crystalline V$_{3}$NbC$_{4}$/Al$_{2}$O$_{3}$ interface, interfacial oxygen 2 nm⁻² by r²SCAN with HSE06 band edges (remark: a learned potential made the glass; doubtful) => Schottky barrier to the valence band 3.209 eV
Nb$_{3}$Ti/ZrO$_{2}$ interface by r²SCAN with HSE06 band edges (remark: a learned potential made the glass; doubtful) => Schottky barrier to the valence band 4.174 eV
Ta$_{0.8}$Sc$_{0.2}$O$_{2.3}$/4H-SiC by r²SCAN with hybrid band edges (remark: a learned potential made the glass) => valence band offset (hole barrier) 2.168 eV
largely disordered Tl3Pt on amorphous ZrO2 with 7 O/nm² between them by r²SCAN with HSE06 band edges (remark: a learned potential made the glass; doubtful) => Schottky barrier to the valence band 2.477 eV